Simulation summary

Within hybrid DFT (HSE06), Na4Pm3SmS8 (space group R-3m) (remark: 4f levels left out) is found to have a computed Eg of 3.09 eV.
NaAuSe2 (space group P21/c) was studied in DFT (r2SCAN), where its elastic tensor component C11 equals 46.9 GPa, its elastic tensor component C12 equals 21.4 GPa, its elastic tensor component C13 equals 26.6 GPa, its elastic tensor component C22 equals 36.0 GPa, its elastic tensor component C23 equals 20.2 GPa and its elastic tensor component C33 equals 50.4 GPa.
Within DFT (r2SCAN), V4C2AsS (space group P-6m2) is found to have a Bader volume averaged over V sites of 8.5 Å3, a Bader volume averaged over C sites of 11.1 Å3, a Bader volume averaged over As sites of 18.7 Å3 and a Bader volume averaged over S sites of 17.0 Å3.
Y3Pd20Ge6 (space group Fm-3m) was studied in DFT (r2SCAN), where its interband part of Im ε(ω) at a photon energy of 0.5 eV equals 69, its interband part of Im ε(ω) at a photon energy of 0.75 eV equals 36, its interband part of Im ε(ω) at a photon energy of 1 eV equals 37, its interband part of Im ε(ω) at a photon energy of 1.25 eV equals 36, its interband part of Im ε(ω) at a photon energy of 1.5 eV equals 27 and its interband part of Im ε(ω) at a photon energy of 2 eV equals 11.
Y2Ni2Zn (space group C2/c) was studied in DFT (r2SCAN), where its shear modulus μ equals 29.7 GPa, its modulus of elasticity in tension equals 80.2 GPa, its Poisson ratio (ν) equals 0.35, its crystal density equals 6.52 g cm⁻³, its bulk modulus (K) equals 89.7 GPa and its AU equals 0.32.
Within DFT (r2SCAN), YZrFe6B4 (space group Pmmm) is found to have a Drude plasma energy ħΩ_p of 4.19 eV, a root mean square (RMS) electron velocity on the Fermi surface of 3.90 ×10⁵ m/s, an electrical resistivity times electron MFP of 12.8 ×10⁻¹⁶ Ω m², a ħω_p,min of 3.05 eV, a max. plasma freq. of 5.83 eV and a figure of merit ρλ along the optimal transport axis of 7.97 ×10⁻¹⁶ Ω m².
Within DFT (r2SCAN), the Mössbauer hyperfine parameters of 99Ru in La2Ni3RuP4 (space group P-4m2) is found to have a ruthenium isomer shift referenced to metallic ruthenium of -0.43 mm/s, a Ru quadrupole coupling constant of -0.62 mm/s, an electric field gradient Vzz at Ru of -7.95 ×10²¹ V/m² and an EFG asymmetry parameter η at the Ru site of 0.00.
Y4SbSe2 (space group Cmcm) was studied in r2SCAN+rVV10, where its Bader volume averaged over Y sites equals 19.4 Å3, its Bader volume averaged over Sb sites equals 44.3 Å3 and its Bader volume averaged over Se sites equals 31.6 Å3.
Within DFT (r2SCAN), Ba7IrAu3 (space group Cm) is found to have an elastic tensor component C46 of 0.1 GPa.
Zr2RuZn3 (space group R-3m) was studied in DFT (r2SCAN), where its Zr 4d electron count per atom (filled states) equals 3.3, its occupied Zr 4d band centre relative to EF equals -1.85 eV, its Ru 4d electron count per atom (filled states) equals 7.6, its occupied Ru 4d band centre relative to EF equals -2.40 eV, its Zn 3d electron count per atom (filled states) equals 9.9 and its occupied Zn 3d band centre relative to EF equals -7.39 eV.
Ag3Sc3ZrS8 (space group R-3m) was studied in DFT (r2SCAN), where its ⟨q_Bader⟩(Ag) equals 0.54 e, its ⟨q_Bader⟩(Sc) equals 1.87 e, its ⟨q_Bader⟩(Zr) equals 2.23 e and its ⟨q_Bader⟩(S) equals -1.19 e.
Ba3Ce2PuO9 (space group P-3m1) was studied in DFT (r2SCAN), where its magnetic moment per atom equals 0.27 μ_B/atom.
FePd3Au2 (space group Cmmm) was studied in DFT (r2SCAN), where its formation energy per atom equals -0.15 eV per atom.
Ba2Au7Zn (space group P-4m2) was studied in DFT (r2SCAN), where its unscreened Drude plasma frequency ħω_p equals 4.10 eV, its minimum Drude plasma frequency over polarization directions equals 3.10 eV, its localized surface plasmon resonance quality factor −ε1/ε2 at 633 nm equals 0.43, its fraction of incident sunlight absorbed by an opaque specimen equals 41 %, its visible transmittance T_vis at a film thickness of 10 nm equals 36 % and its spectral width of the hyperbolic regime equals 0.00 eV.
EuIn2 (space group P63/mmc) was studied in DFT (r2SCAN), where its electric field gradient Vzz at Eu equals -1.04 ×10²¹ V/m², its EFG asymmetry parameter η at the Eu site equals 0.00, its Eu NQCC (absolute value) equals 22.7 MHz, its highest zero-field quadrupole resonance frequency of the Eu nuclei equals 6.81 MHz, its electric field gradient Vzz at In equals 4.44 ×10²¹ V/m² and its EFG asymmetry parameter η at the In site equals 0.00.
Ba2LaCu2NbO8 (space group I4/mcm) was studied in r2SCAN+U, where its electric field gradient Vzz at Ba equals -1.77 ×10²¹ V/m², its EFG asymmetry parameter η at the Ba site equals 0.53, its Ba NQCC (absolute value) equals 10.1 MHz, its highest zero-field quadrupole resonance frequency of the Ba nuclei equals 5.28 MHz, its electric field gradient Vzz at La equals -8.81 ×10²¹ V/m² and its EFG asymmetry parameter η at the La site equals 0.00.